{"compound": "homogeneous gas reaction SiHCl3 + GeH3 → SiHCl2 + GeH3Cl (abstraction route)", "method": "ωB97X-D3(BJ)", "interatomic distance R(Ge-Cl) of the newly created bond in the second product [angstrom]": 2.15, "BO_Mayer(Ge–Cl) of the new bond in product 2": 1.01, "q(Ge) (Hirshfeld, second product) [e]": 0.33}